{"formula": "one Mg atom in Pd(111) (substitutional site, top surface layer)", "xc": "rev-vdW-DF2", "height of the magnesium atom over the uppermost atoms of the pristine surface [Å]": 0.09, "off-centre displacement of the magnesium atom [Å]": 0.09, "shortest Mg–Pd distance [Å]": 2.76, "partial charge on Mg from Bader analysis [e]": 1.48, "greatest distance moved by a host atom [Å]": 0.04}
{"formula": "monoclinic ZrO₂", "case": "Ag at the Zr position", "xc": "r2SCAN with HSE06 band edges", "remark": "less sure for a partly filled d or f shell; the host's gap may be too narrow", "(-/2-) thermodynamic transition level above the valence band edge [eV]": 2.26, "(-/2-) thermodynamic transition level below the conduction band edge [eV]": 2.94, "(2-/3-) thermodynamic transition level above the valence band edge [eV]": 2.94, "(2-/3-) thermodynamic transition level below the conduction band edge [eV]": 2.26}
{"formula": "Σ65 (970)[001] symmetric tilt grain boundary in bcc W", "xc": "PBEsol + spin-orbit coupling + Landauer transport", "remark": "the same calculation in r2SCAN missed its lab check", "ASR (area-specific resistance) [fΩ m²]": 1.03, "mean probability of electron backscattering at the interface [%]": 44.0, "ballistic Landauer conductance per unit area [×10¹⁵ S/m²]": 0.4274}
{"formula": "CH₃CNHCH* dissociation to CH₃CNCH* + H* at the (111) surface of iridium", "xc": "optB88-vdW//rev-vdW-DF2", "remark": "not checked against measurements", "reaction energy with each species adsorbed separately [eV]": 0.60}